We ran PBE on Tl3AsSe3 in R3m ((10-10)-plane biaxial strain: +2%, cell clamped out of plane) and found that its mean electron effective mass is 0.42 m_e.
When Be3CoO4 in I-42m is calculated with PBEsol, the net magnetic moment is 0.38 μB/atom.
When WMoO6 in Amm2 (+1.5% [010] uniaxial strain) is calculated with LDA, the energy relative to the unstrained cell is 1.369 meV/atom and the uniaxial stress, positive in tension is 2.140 GPa.
When TiPtSi2 in Pmn21 is calculated with AM05, the calculated band gap is 0.00 eV.
We ran rSCAN on GeSiC2 in P3m1 (on the lattice of SnSiC2) and found that its calculated smallest direct gap is 3.055 eV.
When Ru3Pt in Pm-3m is calculated with MACE-MPA-0 (machine-learned potential), the volume is 14.2 Å³/atom.
When Bi in C2/m is calculated with PBE+D3(BJ), the density of states within about 0.4 eV of the Fermi level is 0.573 states/eV per atom.
When K5AgTe3 in P-62m is calculated with PBEsol, the calculated smallest direct gap is 1.183 eV.